{"compound": "aqueous cleavage of the Si-O bond of Si(OSi(OH)3)2F-OSi(OH)3 (a cluster model of SiO2) by water (helped by H3PO4)", "system": "plus 3 explicit H2O, etchant conc. 1 M, proceeding associatively", "method": "ωB97M-V/C-PCM//B3LYP-D4", "remark": "this method missed its lab check", "Gibbs energy of the product complex relative to the separated reactants (25 °C) [kJ/mol]": 35.4}
{"compound": "IrO2", "space_group": "P42/mnm", "system": "interstitial P, most stable site, P next to 3 O, host Ir displaced off the lattice sites, P taken from PH3 with release of H2", "method": "r²SCAN+rVV10 on rescaled r²SCAN geometries", "remark": "not checked against measurements", "solution energy (without zero-point energy) [eV]": 1.60, "solution energy (with zero-point energy from r2SCAN) [eV]": 1.48}
{"compound": "silicon-I", "system": "Al-C pair (Al_Si–C_i), total magnetization (μB): 0 for q = +1, 1 for q = 0, metastable minimum for q = 0", "method": "HISS", "remark": "it has rearranged away from the named sites; the same atoms are lower as another defect; from an extrapolated curve; such barriers missed their lab check, and real ones can be far lower", "classical capture barrier from the configuration-coordinate curves (electron capture at charge +1) [eV]": 1.17}
{"compound": "wurtzite aluminum nitride", "space_group": "P63mc", "system": "Sc-Y pair (Sc_Al–Y_Al), spin-1/2 center with charge -1 and roughly C1 symmetry", "method": "r²SCAN on HSE06 geometries", "net spin on all the Al atoms [electrons]": 0.20, "net spin on all the N atoms [electrons]": 0.25, "net spin on all the Sc atoms [electrons]": 0.33, "net spin on all the Y atoms [electrons]": 0.21}
{"compound": "dried amorphous SiO2 surface with strained, exposed Si and a free OH density of 1.4 nm⁻²", "system": "Cl atom (in Cl5Ta; bonded to Ta; Cl-Ta 2.32 Å; one of 3 alike) of reacted TaCl5 (inserted into a surface Si-O bond), adsorbate coverage of 0.69 per nm²", "method": "PBEsol ΔSCF on r²SCAN+rVV10 geometries", "remark": "not checked against measurements; one small patch, and a learned potential made the glass; the surface is metastable, as it has a lower form; other products may be lower", "core-level Cl 2p3/2 binding-energy shift (relative to Cl bonded to Ta in gaseous TaCl5, a mean over 5 such atoms) [eV]": -1.53}
{"compound": "a-GaZnO (Ga:Zn = 1:2)", "system": "Ga atom (neighbours O at 1.81, 1.88 and 1.90 Å; nearest metal Zn at 2.55 Å; 2.13 Å from the defect) with the most spin in its sphere at an O vacancy holding one H (charge 0; as H on metal; the missing O was bonded to 2 Ga and 1 Zn; nearest metals Zn at 1.6 Å, Ga at 1.9 Å, Ga at 2.1 Å, Zn at 3.1 Å and Zn at 3.5 Å)", "method": "r²SCAN", "remark": "a learned potential made the glass; this form is never the stable one in HSE06", "net s spin on the atom (in its PAW sphere) [electrons]": 0.105, "net p spin on the atom (in its PAW sphere) [electrons]": 0.122, "net d spin on the atom (in its PAW sphere) [electrons]": 0.013}
{"compound": "O interstitial near the m-ZrO2(001)/a-SiO2 interface", "system": "3.6 Å into the monoclinic ZrO2 from interface 1, bonded to 1 O + 3 Zr at charge +2, bonded to 3 Zr at charge -2", "method": "HISS", "remark": "one site in one model; includes a wider rearrangement of the stack; the defect moves or rebonds away from this site; its depth differs with its charge; the same calculation in HSE06 missed its lab check", "transition level above valence band of monoclinic ZrO2 (0/-2) [eV]": 2.25}
{"compound": "tetragonal Ta4N3", "space_group": "I4/mmm", "system": "interstitial F diffusion, migration through the N site with F kicking out its occupant, at the energy maximum of the 3D diffusion pathway, F adjacent to 3 Ta and 3 N, off-lattice host N", "method": "r²SCAN", "remark": "rough, from a coarse k-mesh", "relaxation volume [Å³]": 15.6}